Q: What does GFN1-xTB (tight binding) give for wurtzite GaAs in P63mc (-2.25% uniaxial strain along [11-20], other dimensions held)?
A: The E(ε) − E(0) is 3.881 meV atom⁻¹ and the uniaxial stress (+ tensile, − compressive) is -2.382 GPa.

Task: estimate the SCAN result for bismuth oxyselenide in I4/mmm, #139 (+1.6% biaxial strain in the (110) plane, other dimensions held) (remark: doubtful: it includes the strain energy of another functional's geometry).
Answer: E(ε) − E(0) 0.786 meV atom⁻¹

Q: What does CHGNet 0.3.0 (machine-learned potential) give for BaLaO6PPb in F-43m, #216 (+2% biaxial strain in the (001) plane)?
A: The E(ε) − E(0) is 7.564 meV atom⁻¹ and the average in-plane normal stress (+ tensile, − compressive) is 4.154 GPa.

Q: What does MACE-MPA-0 (machine-learned potential) give for eta′-Cu6Sn5 (-1.5% biaxial strain in the (001) plane)?
A: The E(ε) − E(0) is 3.096 meV atom⁻¹ and the average in-plane normal stress (+ tensile, − compressive) is -1.854 GPa.

Task: estimate the PBE result for α-quartz SiO2 in P3221 (-0.8% biaxial strain in the (0001) plane).
Answer: E(ε) − E(0) 0.687 meV atom⁻¹ and average in-plane normal stress (+ tensile, − compressive) -0.657 GPa

Task: estimate the MACE-MPA-0 (machine-learned potential) result for ordered Cd0.25Zn0.75 in Pmm2, #25 (+1.6% uniaxial strain along [010], other dimensions held).
Answer: E(ε) − E(0) 1.153 meV atom⁻¹ and uniaxial stress (+ tensile, − compressive) 1.305 GPa

Task: estimate the GFN1-xTB (tight binding) result for Ni3PdSi4 in Pm, #6 (+1.2% uniaxial strain along [001]) (remark: doubtful: it relaxed to a cell whose proportions differ from the given one's by over 8%).
Answer: E(ε) − E(0) 0.522 meV atom⁻¹ and uniaxial stress (+ tensile, − compressive) 0.829 GPa

Task: estimate the MACE-MPA-0+D3(BJ) (machine-learned potential) result for ZrSnO4 in C2 (+1.5% biaxial strain in the (001) plane).
Answer: E(ε) − E(0) 0.760 meV atom⁻¹ and average in-plane normal stress (+ tensile, − compressive) 0.355 GPa

Task: estimate the CHGNet 0.3.0+D3(BJ) (machine-learned potential) result for ordered W0.5Mo0.5SSe in P3m1, #156 (+3% biaxial strain in the (0001) plane).
Answer: E(ε) − E(0) 20.63 meV atom⁻¹ and average in-plane normal stress (+ tensile, − compressive) 5.675 GPa

Task: estimate the RPBE+D3 result for rock-salt silver(I) chloride (+2.25% shear strain between [110] and [001]).
Answer: E(ε) − E(0) 0.126 meV atom⁻¹ and shearing stress (τ) 0.076 GPa

Task: estimate the GFN1-xTB (tight binding) result for ordered Sn0.25Si0.25Ge0.5 in P3m1, #156 (+3% uniaxial strain along [1-100]).
Answer: E(ε) − E(0) 5.298 meV atom⁻¹ and uniaxial stress (+ tensile, − compressive) 2.227 GPa

Q: What does PET-OMat-S (machine-learned potential) give for theta-Al2Cu in I4/mcm, #140 (+1% biaxial strain in the (001) plane)?
A: The E(ε) − E(0) is 1.433 meV atom⁻¹ and the average in-plane normal stress (+ tensile, − compressive) is 1.556 GPa.

Q: What does PET-OMat-S+D3(BJ) (machine-learned potential) give for indium sulphide in R-3m, #166 (+1.5% biaxial strain in the (0001) plane)?
A: The E(ε) − E(0) is 4.080 meV atom⁻¹ and the average in-plane normal stress (+ tensile, − compressive) is 1.940 GPa.

Q: What does MACE-MPA-0 (machine-learned potential) give for molybdenum mononitride in P63/mmc, #194 (+2% biaxial strain in the (0001) plane)?
A: The E(ε) − E(0) is 18.32 meV atom⁻¹ and the average in-plane normal stress (+ tensile, − compressive) is 14.07 GPa.

Q: What does LDA give for t-tellurium (+1.6% uniaxial strain along [11-20])?
A: The E(ε) − E(0) is 0.621 meV atom⁻¹ and the uniaxial stress (+ tensile, − compressive) is 0.517 GPa.

Q: What does PET-MAD-S 1.6+D3(BJ) (machine-learned potential) give for Cd7S5Se2 in R3m, #160 (+2% uniaxial strain along [1-100])?
A: The E(ε) − E(0) is 1.330 meV atom⁻¹ and the uniaxial stress (+ tensile, − compressive) is 0.870 GPa.

Q: What does PET-OMAD-S (machine-learned potential) give for AlIn2O6Sc in R3, #146 (+2.4% biaxial strain in the (10-10) plane)?
A: The E(ε) − E(0) is 11.37 meV atom⁻¹ and the average in-plane normal stress (+ tensile, − compressive) is 6.556 GPa.

Q: What does MACE-MPA-0 (machine-learned potential) give for Ba2O9SrTi3 in P-3m1, #164 (-3% uniaxial strain along [11-20], other dimensions held)?
A: The E(ε) − E(0) is 12.43 meV atom⁻¹ and the uniaxial stress (+ tensile, − compressive) is -10.68 GPa.

Q: What does PBE give for a nanosheet of aluminum triiodide (+3% biaxial strain in its plane)?
A: The E(ε) − E(0) is 9.668 meV atom⁻¹ and the mean normal membrane stress (tension positive) is 0.932 N/m.

Task: estimate the GFN1-xTB (tight binding) result for Co4NiSi10 in Immm, #71 (+3.6% shear strain between [100] and [001]).
Answer: E(ε) − E(0) 1.325 meV atom⁻¹ and shearing stress (τ) 0.876 GPa

Task: estimate the PET-OMAD-S (machine-learned potential) result for YZnPO in R-3m (+1.6% biaxial strain in the (10-10) plane, other dimensions held).
Answer: E(ε) − E(0) 6.034 meV atom⁻¹ and average in-plane normal stress (+ tensile, − compressive) 3.658 GPa

Q: What does PBE+D3(BJ) give for MoS2Se2Ta in P3m1, #156 (+3% biaxial strain in the (0001) plane, other dimensions held)?
A: The E(ε) − E(0) is 23.95 meV atom⁻¹ and the average in-plane normal stress (+ tensile, − compressive) is 6.485 GPa.

Q: What does Stillinger-Weber (force field) give for wurtzite zinc(II) sulfide (+2% biaxial strain in the (0001) plane, other dimensions held)?
A: The E(ε) − E(0) is 7.645 meV atom⁻¹ and the average in-plane normal stress (+ tensile, − compressive) is 2.993 GPa.

Q: What does EAM (force field) give for L12 FeNi3 (+0.5% uniaxial strain along [001])?
A: The E(ε) − E(0) is 0.191 meV atom⁻¹ and the uniaxial stress (+ tensile, − compressive) is 1.180 GPa.